## Ti3Br in Cmcm, no spin
r²SCAN results
average volume per atom: 17 A^3/atom

## NiGa₂ in I4/mmm, No. 139
r²SCAN results
average volume per atom: 15 A^3/atom

## Ta₆SnSb in Pm3̄, No. 200
r²SCAN results
average volume per atom: 18 A^3/atom

## Ti3Rh2Cd3 in P4/mmm
r²SCAN results
average volume per atom: 17 A^3/atom

## TmCl2F in Immm
r2SCAN+rVV10 results
average volume per atom: 24 A^3/atom

## RhNbO₄ in I4₁md, No. 109
r²SCAN results
average volume per atom: 11 A^3/atom

## TiSnO₄ in P4̄2₁m, No. 113
r²SCAN results
average volume per atom: 11 A^3/atom

## BaZnAsF in P4/nmm, No. 129
r2SCAN+rVV10 results
average volume per atom: 21 A^3/atom

## Sr₅Ti₂N₆ in C2/c, No. 15
r²SCAN results
average volume per atom: 18 A^3/atom

## Li₂FeI₄ in P4̄2m, No. 111
r²SCAN results
average volume per atom: 36 A^3/atom

## Ruddlesden–Popper Ba₃Sn₂O₇
r²SCAN results
average volume per atom: 15 A^3/atom

## Ag₁₆InGa₇B₈Se₃₂ in I4̄, No. 82
HSE results
average volume per atom: 22 A^3/atom